compound  space group  theory  remark  energy relative to the composition-weighted average of ZnCdAs₄ and ZnHgAs₄ in their F222 forms [meV/atom]
Zn2CdHgAs8  C222  r²SCAN+D3(BJ)  doubtful: it includes the strain energy of another functional's geometry  0.134